DFT results

Q: What does r²SCAN+rVV10 give for the sodium calcium lanthanum selenide NaCa$_{2}$LaSe$_{4}$ (P2/m)?
A: The volume is 26.7 Å³/atom.

Q: What does r²SCAN+rVV10 give for the protactinium iodide PaI$_{4}$ (C2/c)?
A: The magnetic moment per atom is 0.00 μB/atom.

Q: What does r2SCAN meta-GGA give for the Ba-Ca-Au-In compound BaCaAu$_{2}$In$_{2}$ (P-3m1)?
A: The number of 5p electrons per barium atom in filled states is 6.0, the band center ε_5p − E$_{F}$ of occupied Ba states is -14.02 eV, the number of 5d electrons per gold atom in filled states is 9.7, the band center ε_5d − E$_{F}$ of occupied Au states is -4.57 eV, the number of 5s electrons per indium atom in filled states is 1.6 and the band center ε_5s − E$_{F}$ of occupied In states is -5.40 eV.

Task: estimate the r²SCAN + SOC result for Mg$_{2}$P$_{2}$Se$_{6}$ (R-3).
Answer: spin splitting of the valence band 0.00 meV, valence-band spin-splitting constant 0.00 eV Å, conduction-band spin splitting Δ$_{c}$ 0.00 meV and spin-splitting strength α in the conduction band 0.00 eV Å

Q: What does r2SCAN meta-GGA give for the cesium sodium americium fluoride Cs$_{2}$NaAmF$_{6}$ (Fm-3m)?
A: The magnetic moment per atom is 0.60 μB/atom.

Q: What does r²SCAN+U give for the magnesium zinc vanadium oxide Mg$_{3}$ZnV$_{8}$O$_{16}$ (C2)?
A: The elastic constant C$_{46}$ is 0.0 GPa.

Task: estimate the r2SCAN meta-GGA result for Hf4Cu2Zn5 (P2/m).
Answer: reflectivity for light of wavelength 450 nm 50 %, reflectivity for light of wavelength 550 nm 53 %, reflectivity for light of wavelength 633 nm 60 % and reflectivity for light of wavelength 650 nm 60 %

Q: What does r2SCAN meta-GGA give for K$_{3}$Sn(CO$_{3}$)(PO$_{4}$) (P2$_{1}$/m)?
A: The ΔE$_{hull}$ is 48 meV atom⁻¹, the atomization energy per atom is 4.87 eV/atom, the ρ is 3.03 g/cc and the formation energy E$_{f}$ calculated with spin–orbit coupling (SOC) is -2.047 eV/atom.

Task: estimate the r2SCAN meta-GGA result for the calcium bismuth oxide CaBiO$_{3}$ (R-3).
Answer: C$_{abs}$/V of a small sphere in water (400–700 nm) 5.3 μm²/μm³ and C$_{abs}$/V of a small sphere in water (700–1350 nm) 0.93 μm²/μm³

Q: What does r2SCAN meta-GGA give for the calcium ruthenium oxide Ca$_{2}$Ru$_{3}$O$_{8}$ (C2/m)?
A: The elastic constant C$_{11}$ is 193 GPa, the elastic constant C$_{12}$ is 86.3 GPa, the elastic constant C$_{13}$ is 90.2 GPa, the elastic constant C$_{22}$ is 270 GPa, the elastic constant C$_{23}$ is 111 GPa and the elastic constant C$_{33}$ is 200 GPa.

Q: What does r2SCAN meta-GGA give for RhPdPtSb (P4/nmm)?
A: The hyperbolic window width is 0.00 eV and the mean ε2 over 800–2500 nm (interband only, no Drude term) is 33.

Task: estimate the r2SCAN meta-GGA result for ZrTi2 (Cmcm).
Answer: elastic constant C$_{11}$ 117 GPa, elastic constant C$_{12}$ 84.8 GPa, elastic constant C$_{13}$ 57.3 GPa, elastic constant C$_{22}$ 145 GPa, elastic constant C$_{23}$ 65.1 GPa and elastic constant C$_{33}$ 144 GPa

Task: estimate the r2SCAN meta-GGA result for La3Ga5HfO14 (P321).
Answer: pressure coefficient of the band gap dE_g/dP 39.9 meV/GPa, theoretical dE_g/d ln V -5.38 eV, theoretical direct band gap deformation potential ∂E$_{g}$,dir/∂ln V -4.62 eV and bulk modulus of elasticity 135 GPa

Q: What does r2SCAN meta-GGA give for LaAgGa (C2/m)?
A: The absorptive part of the interband relative permittivity at 0.5 eV is 56, the absorptive part of the interband relative permittivity at 0.75 eV is 32, the absorptive part of the interband relative permittivity at 1 eV is 27, the absorptive part of the interband relative permittivity at 1.25 eV is 23, the absorptive part of the interband relative permittivity at 1.5 eV is 21 and the absorptive part of the interband relative permittivity at 2 eV is 20.

Task: estimate the HSE06 hybrid DFT result for Bi$_{6}$SeO$_{12}$ (R-3).
Answer: theoretical electronic band gap 3.03 eV

Q: What does r2SCAN meta-GGA give for the Ca-Mg-Pt-Ga compound Ca$_{2}$Mg$_{3}$Pt$_{2}$Ga (Cm) (remark: metallic, and in good metals electrons carry most of the heat)?
A: The B/G ratio is 2.05, the longitudinal wave speed c$_{L}$ is 3.94 km s⁻¹, the shear sound velocity is 2.14 km s⁻¹, the Debye sound velocity v$_{D}$ is 2.39 km s⁻¹, the Debye temperature is 255 K and the glass limit of κ$_{lat}$ is 0.59 W m-1 K-1.

Task: estimate the r2SCAN meta-GGA result for the Sc-Mg-In compound Sc$_{4}$Mg$_{3}$In (I4/mmm).
Answer: abs(C$_{Q}$) for In 27.2 MHz and frequency of the uppermost In NQR line 4.53 MHz

Task: estimate the r²SCAN+rVV10 result for Sn$_{2}$(SO$_{4}$)F$_{2}$·H$_{2}$O (P2$_{1}$/c).
Answer: number of 5s electrons per tin atom in filled states 1.8, band center ε_5s − E$_{VBM}$ of occupied Sn states -3.32 eV, number of 5p electrons per tin atom in filled states 0.9, band center ε_5p − E$_{VBM}$ of occupied Sn states -3.83 eV, number of 1s electrons per hydrogen atom in filled states 0.4 and band center ε_1s − E$_{VBM}$ of occupied H states -8.15 eV

Q: What does r²SCAN+rVV10 give for LiGeCl$_{3}$ (R3m)?
A: The ΔE$_{hull}$ is 32 meV atom⁻¹, the atomization energy per atom is 3.32 eV/atom and the ρ is 2.45 g/cc.

Q: What does r²SCAN+rVV10 give for Ag2HgSnTe4 (I-42m)?
A: The Ag 4d partial density of states at the Fermi level per eV per Ag atom is 0.006, the Hg 5d partial density of states at the Fermi level per eV per Hg atom is 0.001, the Sn 5s partial density of states at the Fermi level per eV per Sn atom is 0.00, the Sn 5p partial density of states at the Fermi level per eV per Sn atom is 0.00, the Te 5s partial density of states at the Fermi level per eV per Te atom is 0.00 and the Te 5p partial density of states at the Fermi level per eV per Te atom is 0.014.

Q: What does r2SCAN meta-GGA give for the Ni-Rh-Zn compound Ni$_{6}$RhZn (P4/mmm)?
A: The C$_{abs}$/V of a small sphere in water (400–700 nm) is 13 μm²/μm³ and the C$_{abs}$/V of a small sphere in water (700–1350 nm) is 3.1 μm²/μm³.

Q: What does r2SCAN meta-GGA give for BaBi$_{2}$B$_{4}$O$_{10}$ (P2$_{1}$/c)?
A: The bulk modulus B is 84 GPa.

Task: estimate the r²SCAN+U result for Cu$_{2}$TiV$_{3}$(PO$_{4}$)$_{6}$ (P1).
Answer: spontaneous magnetization 0.081 T and P(E$_{F}$) 100 %

Q: What does r2SCAN meta-GGA give for the Pt-Au compound PtAu$_{3}$ (I4/mmm)?
A: The absorptive part of the interband relative permittivity at 3 eV is 9.9 and the absorptive part of the interband relative permittivity at 5 eV is 4.9.